First-principles data

BaSr2CdFe2O6 in No. 8 was studied in DFT-r2SCAN (remark: doubtful: it includes the strain energy of another functional's geometry), where its energy of mixing from Sr3CdFe2O6 and Ba3CdFe2O6 in the C2/m structure equals 11.20 meV/atom.